- HfPtSSe3 in Pm: LDA (remark: doubtful: it includes the strain energy of another functional's geometry) formation energy per atom -0.86 eV per atom
- Fe2Pt3Ni2 in No. 8, -3% biaxial strain in the (010) plane, other dimensions held: rMS-RPBEl net magnetization 1.16 Bohr magnetons per atom